Calculated properties

crystal	symmetry	functional	V/N [A^3/atom]
Ge3Pb	R3m	DFT (PBEsol)	27.1